Computed values

formula & space group & case & theory & remark & energy of substitution [eV] \\
\hline
Pd2MnTe4 & I41/amd & As substituting for Te, 1 in 16 & HSE06 & doubtful & 0.3 \\
TaWMo2N4 & P-3m1 & Ti substituting for Mo, 1 in 8 & r²SCAN+rVV10 & - & -3.5 \\
α′-alane & - & Ge on the Al site (GeAl) (site 1 of 2), substituted fraction x = 1/18 & LDA & doubtful: it includes the strain energy of another functional's geometry & 2.6 \\
La3Al4Si6 & P-3m1 & Ba substituting for La (6-fold site), 1 in 12 & r²SCAN & - & 0.8 \\
β-Ga2O3 & C2/m & Hf substituting for Ga (6-fold site), 1 in 12 & PBEsol & - & -2.7 \\
Mg2Cd2S3Se & #156 & I on the S site (IS) (site 2 of 3), substituted fraction x = 1/12 & LAK & doubtful: it includes the strain energy of another functional's geometry & 2.6 \\
In4AlAsSb4 & #1 & Cd on the In site (CdIn) (site 2 of 4), substituted fraction x = 1/12 & SOGGA & doubtful & 0.4 \\
Cd4HgS3Te2 & #8 & Se on the Te site (SeTe) (next to 2 Cd and 2 Hg), substituted fraction x = 1/6 & optB86b-vdW & doubtful: it includes the strain energy of another functional's geometry & -0.3 \\
MgSnIn4S8 & #160 & Hg on the In site (HgIn) (6-fold site), substituted fraction x = 1/8 & PBEsol & - & 1.0 \\
B2 CoGa & - & Ge on the Co site (GeCo), substituted fraction x = 1/16 & MS-PBEl & doubtful: it includes the strain energy of another functional's geometry & 1.8 \\
NbSe2 & P63/mmc & As substituting for Nb (site 1 of 2), 1 in 12 & HSE06+D3(BJ) & doubtful: it includes the strain energy of another functional's geometry & 3.6 \\
Y2CSe & #194 & Cl on the Se site (ClSe), substituted fraction x = 1/8 & HSE06 & - & -0.1 \\
D019 MoIr3 & - & Ni on the Ir site (NiIr), substituted fraction x = 1/18 & r²SCAN & - & 0.6 \\
Sn3GeSSe7 & #8 & Te on the Se site (TeSe) (site 6 of 7), substituted fraction x = 1/21 & LDA & doubtful: it includes the strain energy of another functional's geometry & 0.5 \\
Mo2VSe2Te4 & #156 & Sb on the Se site (Sb_{Se}) (site 1 of 2), substituted fraction x = 1/8 & r²SCAN+rVV10 & - & 1.6 \\
Ca6TaO8 & I4/mmm & N substituting for O (6-fold site), 1 in 16 & r²SCAN & - & 2.7 \\
RhCu8 & #139 & Pt on the Cu site (PtCu) (next to 10 Cu and 2 Rh), substituted fraction x = 1/24 & PET-OMAD-S (machine-learned potential) & - & -0.3 \\
Hf4AlGe7 & #5 & Si on the Al site (SiAl), substituted fraction x = 1/4 & PBEsol & - & 0.1 \\
wurtzite InN & P63mc & Ag substituting for In, 1 in 18 & r²SCAN & - & 4.6 \\
Sc4As3Te & #194 & Ni on the As site (NiAs) (site 1 of 2), substituted fraction x = 1/18 & PBEsol & - & 3.5 \\
BaGaAl & #129 & Hg on the Ga site (HgGa), substituted fraction x = 1/8 & r²SCAN & - & 0.3 \\
InGa4Al3P8 & #6 & Ge on the Ga site (GeGa) (site 3 of 3), substituted fraction x = 1/8 & r²SCAN+rVV10 & - & 1.8 \\
Sc4AsTe3 & #65 & P on the As site (PAs), substituted fraction x = 1/4 & optPBE-vdW & - & -0.5 \\
W4MoO12 & #139 & Ta on the W site (TaW), substituted fraction x = 1/8 & r²SCAN & doubtful & -2.9 \\